Simulation summary

Ni2AuSn4 [R-3m], Mg substituting for Au, 1 in 4 by HSE06 => DOS within ~0.4 eV of EF 0.297 states/eV per atom
Sc3Cu4Si2 (scandium copper silicide) [P-62m] by BEEF-vdW => DOS within ~0.4 eV of EF 0.537 states/eV per atom
Ba2Sr3InGa5 intermetallic [P-6m2] by HSE06 => DOS within ~0.4 eV of EF 0.489 states/eV per atom
NbIr2Co intermetallic [P4/mmm], Fe on the Co site (FeCo), 1 out of 8 by r2SCAN+rVV10 => DOS within ~0.4 eV of EF 0.551 states/eV per atom